First-principles data

compound; symmetry; case; functional; result
AgBC4N4; P-43m; Ni substituting for N, 1 in 16; r²SCAN+rVV10; "net spin magnetisation per cell 1 Bohr magnetons; maximum spin magnetic moment on a single atom 0.354 Bohr magnetons"
Pd2AgSn4; R-3m; Ga_Sn (10-fold site), 1 out of 16; PBEsol; density of electronic states g(E) within roughly 0.4 eV on either side of the Fermi level 0.380 states/eV per atom